First-principles data

Calculations on Co_{Hg} in stannite SnHgCu2Te4 (1 in every 4 substituted) with DFT (r2SCAN) (remark: doubtful: the moment doesn't fit the electron count, so bands are partly filled on this k-mesh) yield a net spin moment of the cell of 2.75 μB and a largest spin moment on one atom of 2.282 μB.
With DFT (LDA), we obtain for neutral V_{Si} (site 2 of 2) in SnGeSi2O8 [P2] (24-site supercell) a net spin moment of the cell of 4 μB and a largest spin moment on one atom of 0.378 μB.
With revTPSS, we obtain for Bi_{Si} in low quartz (silica) (1 in every 9 substituted) a net spin moment of the cell of 1 μB and a largest spin moment on one atom of 0.283 μB.
With TASK, we obtain for Ti substituting for V in LiVN2 [I-42d] (1 in 10) a net spin moment of the cell of 1 μB and a largest spin moment on one atom of 0.063 μB.
With PBEsol+SOC, we obtain for Rh_{Mg} in magnesium acetylide [P42/mnm] (1 in every 16 substituted) a net spin moment of the cell of 0.994 μB, a largest spin moment on one atom of 0.730 μB and a largest orbital moment on one atom, in size of 0.098 μB.
Calculations on P_{Se} (site 5 of 5) in Cd3Mg3Se5Te [P3m1] (1 in every 20 substituted) with MS0 (remark: doubtful: the moment doesn't fit the electron count, so bands are partly filled on this k-mesh) yield a net spin moment of the cell of 0.560 μB and a largest spin moment on one atom of 0.165 μB.
Calculations on neutral As_{i} in Al2Ga3InAs6 [P1] (24-site supercell) with hybrid DFT (HSE06) (remark: doubtful) yield a net spin moment of the cell of 0.000 μB and a largest spin moment on one atom of 0.000 μB.
With DFT (r2SCAN), we obtain for neutral V_{Hg} in Zn2HgCdS4 [P-42m] (32-site supercell) (remark: doubtful: the moment doesn't fit the electron count, so bands are partly filled on this k-mesh) a net spin moment of the cell of 1.622 μB and a largest spin moment on one atom of 0.189 μB.
With vdW-DF2, we obtain for Sb_{W} in WBa2O5 [Pnma] (1 in every 4 substituted) a net spin moment of the cell of 1.008 μB and a largest spin moment on one atom of 0.145 μB.
With r2SCAN+D3(BJ)-ATM, we obtain for Sn_{Ca} in RuLa2CaO6 [P21/c] (1 in every 4 substituted) a net spin moment of the cell of 6 μB and a largest spin moment on one atom of 1.238 μB.
With DFT (r2SCAN), we obtain for a neutral O interstitial in K4ThO4 [C2/m] (27-atom cell) a net spin moment of the cell of 2 μB and a largest spin moment on one atom of 0.927 μB.
With hybrid DFT (HSE06), we obtain for neutral V_{Cs} in cesium tetrabromogallate [Pnma] (24-site supercell) (remark: doubtful: differences from other cells or methods may come from unequal k-meshes, smearings or other settings) a net spin moment of the cell of 1 μB and a largest spin moment on one atom of 0.190 μB.